Simulation summary

WC predicts that the (110) face of VPt8 (I4/mmm) (17.6 Å thick layer) has a density of states N(E) averaged over approximately E_F ± 0.2 eV of 1.078 states/eV per atom.

r2SCAN+rVV10 predicts that AuO (C2/c) has a density of states N(E) averaged over approximately E_F ± 0.2 eV of 0.192 states/eV per atom.

hybrid DFT (HSE06) predicts that the (100) face of MgLaIrGe2 (I-4m2) (10.4 Å thick layer) has a density of states N(E) averaged over approximately E_F ± 0.2 eV of 0.375 states/eV per atom.

WC predicts that InSn3 (P63/mmc) has a density of states N(E) averaged over approximately E_F ± 0.2 eV of 0.519 states/eV per atom.

DFT (PBEsol) gives the (0001) surface of Sc4IrNi2 (R-3m) (14.4 Å film) a density of states N(E) averaged over approximately E_F ± 0.2 eV of 0.545 states/eV per atom.

DFT (LDA) predicts that LiIrF6 (R-3) has a density of states N(E) averaged over approximately E_F ± 0.2 eV of 0.801 states/eV per atom, a spin polarization ratio near the Fermi energy of -99.65 % and a maximum spin magnetic moment on a single atom of 1.214 μB.

rev-vdW-DF2 predicts that a (100) film of Hf2Co2In (about 7 Å thick (on the ordered crystal's own axes), with Ir for the outermost Co) has a density of states N(E) averaged over approximately E_F ± 0.2 eV of 0.747 states/eV per atom.

DFT (PBEsol) predicts that the (110) face of Sc4TiSb5 (I4/mmm) (11.5 Å thick layer) has a density of states N(E) averaged over approximately E_F ± 0.2 eV of 0.385 states/eV per atom.

HISS predicts that the (100) face of Co2Ni3Al2 (C2/m) (11.2 Å thick layer) has a density of states N(E) averaged over approximately E_F ± 0.2 eV of 0.253 states/eV per atom and a spin polarization ratio near the Fermi energy of -10.42 %.

rev-vdW-DF2 gives the (11-20) face of SrAg2Zn (R3m) (4.5 Å thick layer) a density of states N(E) averaged over approximately E_F ± 0.2 eV of 0.347 states/eV per atom.

DFT (r2SCAN) gives the (110) surface of RuRhAl2 (Fm-3m) (6.3 Å film) (remark: doubtful) a density of states N(E) averaged over approximately E_F ± 0.2 eV of 0.558 states/eV per atom.

DFT (r2SCAN) predicts that the (10-10) face of stage-1 LiC6 (11.2 Å thick layer) has a density of states N(E) averaged over approximately E_F ± 0.2 eV of 0.266 states/eV per atom.

DFT (PBEsol) gives the (11-20) face of BaLaPd2P2 (P-3m1) (6.3 Å thick layer) a density of states N(E) averaged over approximately E_F ± 0.2 eV of 0.753 states/eV per atom.

rev-vdW-DF2 predicts that the (001) face of rock-salt ThC (7.9 Å thick layer) has a density of states N(E) averaged over approximately E_F ± 0.2 eV of 0.396 states/eV per atom.

DFT (PBEsol) gives the (100) face of Fe6PtNi2 (C2/m) (10.5 Å thick layer) a density of states N(E) averaged over approximately E_F ± 0.2 eV of 0.898 states/eV per atom, a spin polarization ratio near the Fermi energy of -53.98 % and a maximum spin magnetic moment on a single atom of 3.046 μB.

DFT (PBEsol) gives the (11-20) face of Mo3Ru2Ni (P-6m2) (5.4 Å thick layer) a density of states N(E) averaged over approximately E_F ± 0.2 eV of 1.214 states/eV per atom.

DFT (r2SCAN) gives the (100) surface of Sc3Ir2Cu (Cmmm) (6.8 Å film) a density of states N(E) averaged over approximately E_F ± 0.2 eV of 0.638 states/eV per atom.

hybrid DFT (HSE06) predicts that the (010) face of Y2ScZr3N6 (C2/m) (4.9 Å thick layer) has a density of states N(E) averaged over approximately E_F ± 0.2 eV of 0.303 states/eV per atom.

DFT (LDA) gives the (100) surface of RuO2 (P42/mnm) (8.9 Å film) a density of states N(E) averaged over approximately E_F ± 0.2 eV of 0.586 states/eV per atom.

vdW-DF-C09 gives the (001) face of ZrVGe (I4/mmm) (7.2 Å thick layer) a density of states N(E) averaged over approximately E_F ± 0.2 eV of 0.844 states/eV per atom.

TASK predicts that the (100) face of Pt4CuSn (C2/m) (8.8 Å thick layer) has a density of states N(E) averaged over approximately E_F ± 0.2 eV of 0.597 states/eV per atom.

r2SCAN+D3(BJ)-ATM gives Cu5In (P-62m) a density of states N(E) averaged over approximately E_F ± 0.2 eV of 0.283 states/eV per atom.

HSEsol predicts that the (111) face of AuCu3-type YbTl3 (5.4 Å thick layer) (remark: doubtful) has a density of states N(E) averaged over approximately E_F ± 0.2 eV of 0.392 states/eV per atom.

DFT (r2SCAN) gives the (100) face of La2Cu2O5 (Pbam) (8.1 Å thick layer) a density of states N(E) averaged over approximately E_F ± 0.2 eV of 0.405 states/eV per atom.